First-principles data

1. hexagonal ZnTe [P6_3mc]: DFT-PBE (remark: doubtful) orientationally averaged electronic relative permittivity εr,∞ 8.761, polarization-averaged long-wavelength refractive index 2.960 [measured: ZnTe (cubic, F-43m): refractive index 2.99 (at 633 nm); ZnTe (sphalerite, F-43m): electronic permittivity 7.28]
2. VTaSc2O8 [I-4]: vdW-DF2 directionally averaged hole effective mass (harmonic mean) 2.155 m_0
3. Pb3Si5 [Amm2]: DFT-PBEsol (remark: doubtful) a-axis lattice constant 3.953 Å, b lattice parameter 8.602 Å, length of lattice vector c 12.45 Å, ⟨dNN⟩ (Pb site, 4-fold coordination) 2.780 Å
4. O3-ScNaO2 [R-3m], +1.2% [0001] uniaxial strain: DFT-PBE energy relative to the unstrained structure 0.759 meV atom⁻¹, uniaxial stress (tension positive) 1.916 GPa
5. ZrHfO4 [I-4m2]: DFT-PBE elastic constant C33 217.7 GPa, elastic constant C44 25.92 GPa, Poisson's ratio (Voigt–Reuss–Hill average) 0.384, vL (polycrystal) 6.095 km s⁻¹, polycrystalline transverse sound velocity 2.644 km s⁻¹, θD^el 365.7 K
6. MgZn5S6 [Cm], at 4 GPa: DFT-PBE a-axis lattice constant 14.11 Å, b lattice parameter 3.806 Å, length of lattice vector c 9.082 Å, density 3.841 g/cc, average nearest-neighbor distance 2.322 Å, min. Mg–1NN distance 2.380 Å
7. PtRbCsCl3Br3 [R3m]: HSE06@PBE calculated Eg^dir 2.839 eV
8. CuAlF4 [Cmmm], at 2 GPa: PBE+D3(BJ) (remark: without LO-TO splitting) highest optical phonon frequency at Γ 658 cm-1
9. SnGeSe4 [P-3m1], +1.2% [0001] uniaxial strain: rev-vdW-DF2 average volume per atom 25 Å³/atom
10. Cd2STe [P3m1]: DFT-PBEsol (remark: without LO-TO splitting) highest optical phonon frequency at Γ 260 cm-1
11. Al2Ga4P5As [Cm], ε_biax = +1% in the (001) plane: GW (G0W0 from PBE) calculated E_gap 2.0 eV
12. Ta2O5 [Cm], applied [010]–[001] shear of +4.5%: DFT (r2SCAN) average nearest-neighbor distance 1.935 Å, min. Ta–1NN distance 1.861 Å, distance from tantalum to the furthest atom in its first coordination sphere 2.426 Å